{"formula": "Ba₂CoReO₆", "sg": "I4/mmm", "case": "lattice fixed to that of Sr₂CoReO₆", "xc": "DFT (PBE)", "calculated band gap [eV]": 0.00}
{"formula": "HfZrO4", "sg": "P21/c", "xc": "revTPSS", "calculated band gap [eV]": 3.87}
{"formula": "Y₄Sb₂Te₃", "sg": "P4̄3m", "xc": "r2SCANh", "calculated band gap [eV]": 0.46}
{"formula": "ordered CGe₀.₅Si₂.₅", "sg": "Cmm2", "xc": "DFT (PBEsol)", "calculated band gap [eV]": 0.00}